First-principles data

crystal & space group & case & functional & remark & result \\
\hline
BP & F$\bar{4}$3m & (110) facet, 19.2 Å thick slab, relaxed (1×1) surface cell, cleaved between planes 1.60 Å apart, both surfaces terminated by B and P & r²SCAN & may be a surface state & binding energy of the highest occupied state relative to the vacuum level 5.66 eV \\
gas-phase dissociative electron attachment e⁻ + SbCl3(PMe3) → SbCl2(PMe3)⁻ + Cl & - & - & PBE0-D3(BJ)//ωB97X-D3(BJ) & not checked against measurements & thermodynamic threshold (T = 0 K) 1.42 eV \\
F diffusion along the Rh(111)/N-terminated WC-type TaN(0001) coincidence interface & - & coincidence-site match of 16:13 surface cells, θ = 13.9°, TaN strain 1.5%, 1.5% & r²SCAN & this method missed its lab check; an idealized interface; some host atoms leave their sites in the lowest form; the defect probably lies lower away from the interface & relative stability of the F interstitial (energy above the lowest-energy F state there) 2.30 eV \\
amorphous In-Zn oxide (In:Zn = 2:1) & - & O atom (bonded to 4 In at 2.09 to 2.35 Å) (the higher in coupling of 2 such), defect-free, quenched sample 7 & HSE06 on r²SCAN geometries & such values missed their lab check; a learned potential made the glass & nuclear quadrupole coupling constant C_Q of ¹⁷O 2.43 MHz \\
amorphous In-Ga-Zn-O (In:Ga:Zn = 3:2:1) & - & Zn atom (neighbours O at 2.00, 2.05, 2.06 and 2.07 Å; H at 1.71 Å; nearest metal In at 3.08 Å; 1.71 Å from the defect) at an O vacancy with one H 2.9 Å away (charge -1; as H on metal; the missing O was bonded to 1 In, 1 Ga and 2 Zn; the metals nearest to the vacant site are Ga at 1.7 Å, In at 1.9 Å, Zn at 2.2 Å, Zn at 2.3 Å and In at 3.6 Å) & LAK on r²SCAN geometries & such values missed their lab check; a learned potential made the glass; it may ionize in a larger cell; metals trap two of the electrons, and in HSE06 such forms are almost never as stable as charge +1 & ⁶⁷Zn NMR quadrupolar coupling parameter C_Q 18.0 MHz; EFG asymmetry parameter η 0.46 \\
amorphous In-Ga-Zn-O (In:Ga:Zn = 1:4:1) & - & O atom (bonded to 1 In, 1 Ga and 1 Zn; 2.95 Å from the defect) at interstitial H (charge -1; as H on metal; nearest metals In at 1.9 Å, In at 2.1 Å, Ga at 2.8 Å, In at 3.0 Å and Ga at 3.0 Å) & r²SCAN & not checked against measurements; a learned potential made the glass; usually not the lowest form at this charge; without the cell's charged background, about 0.2 eV higher per unit of positive charge; with the core hole its sign may differ & initial-state O 1s binding energy relative to the average for oxygen in the defect-free film -0.26 eV; ΔE$_B$(O 1s, initial state) with respect to the same site in the defect-free cell -0.10 eV \\
polar orthorhombic HfO$_2$ & Pca2$_1$ & C$_\text{O}$-C$_\text{O}$, q = -1, S = 1/2, 4-fold and 4-fold coordinated O sites with mean Hf–O distances of 2.18 and 2.18 Å, approximate C1 symmetry & r²SCAN on HSE06 geometries & the electron may be partly the host's own & total spin-up minus spin-down population of the C atoms 0.61 electrons; total spin-up minus spin-down population of the Hf atoms 0.26 electrons; total spin-up minus spin-down population of the O atoms 0.14 electrons \\
zircon (ZrSiO$_4$) & - & P$_\text{Si}$-N$_\text{O}$, charge +1, spin 1/2, about Cs symmetry, nucleus: P with 3 O at 1.54 Å and 1 N at 1.63 Å, part of the defect, 1.63 Å from the atom with the most spin & HSE06 & the isotropic part lacks core polarization & isotropic hfcc a(³¹P) -87.2 MHz; ³¹P dipolar HFC A$_{dip}$ (A∥ = A$_{iso}$ + 2A_dip) -2.12 MHz \\
clean Ta(110) & - & ordered monolayer of the amine C10H6F17N (R-NH2 → RNH2*, R = 1H,1H,2H,2H-perfluorodecyl), molecules packed at 3.72 per nm², 2 to a cell & rev-vdW-DF2 & - & gauche defect count of the molecular tails 1 per cell; mean number of adsorbate–substrate bonds 1 per molecule; average length of the bonds between the molecule's nitrogen and surface tantalum 2.34 Å \\
amorphous In-Ga-Zn-O (In:Ga:Zn = 4:2:3) & - & O atom (bonded to 2 In, 1 Ga and 1 Zn; 3.50 Å from the defect) at an O vacancy with one H 2.7 Å away (charge -1; as H on metal; the missing O was bonded to 1 In, 1 Ga and 1 Zn; the metals nearest to the vacant site are Zn at 1.8 Å, In at 1.8 Å, In at 2.8 Å, In at 2.9 Å and Ga at 3.1 Å) & LAK on r²SCAN geometries & such values missed their lab check; a learned potential made the glass; metals trap two of the electrons, and in HSE06 such forms are almost never as stable as charge +1 & nuclear quadrupole coupling constant C_Q of ¹⁷O 3.05 MHz \\
substitutional Bi on the Ta site in amorphous TaC & - & site-averaged & RPBE on r²SCAN geometries & not checked against measurements; a learned potential made the glass; some hops don't start from their lowest state; only 2 sites gave a value; sites were chosen for an easy hop of the host's atom & migration energy for exchange with a neighbouring Ta vacancy 0.76 eV \\
Mo$_3$Al & Pm$\bar{3}$n & vacancy-mediated Cr diffusion, replacing molybdenum, with a molybdenum-site vacancy as its partner & RPBE on r²SCAN geometries & - & local magnetic moment on Cr in the transition state 0 μB \\
Ti5Si3 & P63/mcm & Cl trapped at a vacancy of Ti, the lowest of the inequivalent Ti sites, Cl next to 5 Ti & RPBE on rescaled r²SCAN geometries & not checked against measurements; includes the vacancy's move to another kind of site; a site further from the vacancy may bind it more & E$_b$ of interstitial Cl to the vacancy (no ZPE, E$_b$ > 0 for attraction) 0.08 eV; energy released when the vacancy captures an interstitial Cl atom (positive if exothermic, with r²SCAN zero-point correction) 0.08 eV \\
2H-WSe$_2$ & P6$_3$/mmc & Ti$_\text{W}$ defect, spin magnetic moments of 0 and 1 μB in charge states 0 and -1, respectively & HISS & the spin is unsure; such values missed their lab check & PL FWHM (0 K, electron capture, initial charge 0) 0.07 eV \\
reaction AlH(CH3)2* → AlH(CH3)* + CH3* on Al-terminated RuAl(100) precovered with 1.9 dmbd per nm² & - & 1.61 nm² cell, dmbd: 2,3-dimethylbutadiene & optB88-vdW//rev-vdW-DF2 & the same calculation in rev-vdW-DF2 missed its lab check on clean surfaces' barriers; the clean surface's cell may differ in width & change in transition-state energy from the clean surface, with both energies relative to the gas 0.38 eV \\
bixbyite Y$_2$O$_3$ & - & Bi$_\text{Y}$ defect, 6-coordinate Y site, mean Y–O bond length 2.28 Å, spin-only moments 1 μB (charge -1) and 0 μB (charge -2), charge -1 in a higher-lying local minimum & DD-r²SCAN & one charge is never the lowest (negative U) & configuration-coordinate difference ΔQ between the q = -1 and q = -2 equilibrium geometries 4.14 amu^½ Å; maximum ionic displacement between the -1 and -2 charge states 0.25 Å \\